{"formula": "GaAs", "case": "point defect Pt_Ga, charge 0, spin 3/2, about Td symmetry, nucleus: Ga with 4 As at 2.45 to 2.46 Å, 3.99 Å from the atom with the most spin, mean of 12 alike", "xc": "PBEsol on HSE06 geometries", "remark": "the ground state is unsure; the isotropic part lacks core polarization", "⁶⁹Ga isotropic hyperfine coupling [MHz]": 22.8, "Ga-69 dipolar hyperfine constant A_dip (A∥ = A_iso + 2A_dip) [MHz]": 2.04}
{"formula": "NH3(a) → NH2(a) + H(a) on the Al-terminated (100) face of NiAl", "xc": "harmonic transition-state theory on r2SCAN+rVV10//rev-vdW-DF2", "remark": "the same calculation in rev-vdW-DF2 missed its lab check on barriers", "log10 of the forward rate coefficient in s⁻¹ at 200 °C": 4.2, "log10 of the forward rate coefficient in s⁻¹ at 300 °C": 5.6, "log10 of the forward rate coefficient in s⁻¹ at 400 °C": 6.6, "log₁₀(k_−1/s⁻¹), reverse step, per site with θ = 1 for each reacting adsorbate, T = 300 °C": -3.7, "log10 of the fraction of gas-phase collisions with the surface that lead to reaction at 300 °C": 0.0}
{"formula": "surface obtained by adding 0.8 F atoms per nm² to bare Al(100)", "case": "recoil ejection of Al from the surface, kick along the outward normal to the Al atom, which has 8 Al-Al and 1 Al-F bonds to the surface and lies 1.16 Å below the highest atom, 1.27 nm² cell at 0 K, one trajectory after a recoil of 4.996 eV", "xc": "r2SCAN molecular dynamics", "increase in potential energy at t = 9 fs [eV]": 0.60, "increase in potential energy at t = 19.08 fs [eV]": 0.75, "increase in potential energy at t = 29.83 fs [eV]": 1.24, "increase in potential energy at t = 41.45 fs [eV]": 1.81, "increase in potential energy at t = 51.93 fs [eV]": 2.16, "increase in potential energy at t = 65.77 fs [eV]": 2.77}
{"formula": "hydroxylated monoclinic HfO2(-111) surface (2.3 terminal OH/nm², 2.3 bridging OH/nm²)", "case": "intact adsorbed NH, coverage 0.76 per nm²", "xc": "r2SCAN on r2SCAN+rVV10 geometries", "E_vac(with adsorbate) − E_vac(without adsorbate) [eV]": -0.32}